1. AuInBi in C2/m, No. 12, As<sub>Bi</sub>, 1 in 8: BLYP density of states within about 0.4 eV of the Fermi level 0.383 states/eV per atom
2. YAl<sub>6</sub> in P4/nbm, No. 125, La<sub>Y</sub>, 1 in 4: PBEsol density of states within about 0.4 eV of the Fermi level 0.293 states/eV per atom
3. IrPtNi4Al6 in P1, Ge substituting for Al (site 4 of 6), 1 in 18: LDA density of states within about 0.4 eV of the Fermi level 0.378 states/eV per atom
4. Ga<sub>2</sub>Al<sub>3</sub> in R-3m, No. 166, Zn<sub>Al</sub> (next to 6 Al and 6 Ga), 1 in 21: HSE06 (remark: doubtful) density of states within about 0.4 eV of the Fermi level 0.316 states/eV per atom
5. ZrMnP in Pnma, No. 62: HSE06 density of states within about 0.4 eV of the Fermi level 0.381 states/eV per atom, spin polarisation near the Fermi level -2.22 %, largest spin moment on one atom 3.043 μB
6. AuIr2Te4 in No. 227, neutral point defect V_Te, supercell size: 56 atoms: optB86b-vdW density of states within about 0.4 eV of the Fermi level 0.380 states/eV per atom
7. Mo<sub>2</sub>GaC MAX phase, Ag<sub>Mo</sub>, 6.25% Ag: HSE06 density of states within about 0.4 eV of the Fermi level 0.397 states/eV per atom
8. Ta4VMoC4 in P-1, W substituting for Ta (site 2 of 2), 1 in 12: BLYP (remark: doubtful: the cells may differ in a second way, such as a distortion that only some of them made, so their differences needn't come from the stated change) density of states within about 0.4 eV of the Fermi level 0.553 states/eV per atom
9. WAlO<sub>4</sub> in Cmmm, No. 65, K<sub>W</sub>, 1 in 4: HSE06 density of states within about 0.4 eV of the Fermi level 0.044 states/eV per atom
10. Sr2AgGa4Ge3 in C222: PBEsol density of states within about 0.4 eV of the Fermi level 0.308 states/eV per atom
11. A-site-ordered perovskite YCr<sub>4</sub>Cu<sub>3</sub>O<sub>12</sub>: r2SCAN (remark: doubtful) density of states within about 0.4 eV of the Fermi level 0.357 states/eV per atom, spin polarisation near the Fermi level 59.38 %, largest spin moment on one atom 1.977 μB
12. Ni<sub>7</sub>GaAs<sub>2</sub> in I4/mmm, No. 139: PBEsol density of states within about 0.4 eV of the Fermi level 0.575 states/eV per atom
13. Pb7Ga2 in P-31m: PBEsol density of states within about 0.4 eV of the Fermi level 0.472 states/eV per atom
14. Sc<sub>3</sub>Cu<sub>2</sub>Zn in P4/mmm, No. 123, Sn<sub>Zn</sub>, 1 in 4: r2SCAN density of states within about 0.4 eV of the Fermi level 0.695 states/eV per atom
15. Pt<sub>6</sub>AgIn in P4/mmm, No. 123, Ni<sub>Ag</sub>, 1 in 4: HISS density of states within about 0.4 eV of the Fermi level 0.617 states/eV per atom
16. Zr<sub>6</sub>PtPd in Pm-3, No. 200, neutral Zr<sub>Pd</sub>, 32-atom cell: HSE06 density of states within about 0.4 eV of the Fermi level 0.890 states/eV per atom
17. Ta<sub>3</sub>Ru in Pm-3n, No. 223, Mn<sub>Ru</sub>, 1 in 8: AM05 density of states within about 0.4 eV of the Fermi level 0.671 states/eV per atom
18. Pt<sub>3</sub>Al in P4/mbm, No. 127, Sb<sub>Al</sub>, 1 in 8: optB88-vdW density of states within about 0.4 eV of the Fermi level 0.494 states/eV per atom
19. Cu<sub>2</sub>C<sub>3</sub>S<sub>3</sub> in P-1, No. 2, Pt<sub>S</sub> (site 2 of 3), 1 in 12: AM05 density of states within about 0.4 eV of the Fermi level 0.259 states/eV per atom
20. Ti<sub>5</sub>Ta<sub>5</sub>W<sub>2</sub> in C2/m, No. 12, neutral Ta<sub>Ti</sub> (next to 6 Ta, 4 Ti and 4 W), 36-atom cell: r2SCAN density of states within about 0.4 eV of the Fermi level 1.260 states/eV per atom
21. C11b molybdenum digermanide, Mn<sub>Ge</sub>, 1 in 18: r2SCAN density of states within about 0.4 eV of the Fermi level 0.283 states/eV per atom, spin polarisation near the Fermi level 26.13 %, net spin moment of the cell 3.606 μB, largest spin moment on one atom 3.958 μB
22. PdS (palladium sulfide) in P-3m1, No. 164, neutral V<sub>S</sub>, under +2% of biaxial strain in the (0001) plane, 36-atom cell: PBEsol density of states within about 0.4 eV of the Fermi level 0.579 states/eV per atom
23. AlB2-type scandium diboride in P6/mmm, No. 191, Pb<sub>Sc</sub>, 12.5% Pb: r2SCAN+SOC density of states within about 0.4 eV of the Fermi level 0.297 states/eV per atom
24. CaAuAl in P31m, No. 157: vdW-DF3-opt1 density of states within about 0.4 eV of the Fermi level 0.543 states/eV per atom